Simulation summary

With RPA@PBEsol, we obtain for tetragonal AlGaFe (I4mm, tetragonal) (remark: doubtful: it includes the strain energy of another functional's geometry) a formation enthalpy of -0.2 eV per atom.

Calculations on monoclinic Zn3NaRbO4 (Cm, monoclinic) with GGA-PBEsol yield a formation enthalpy of -1.4 eV per atom.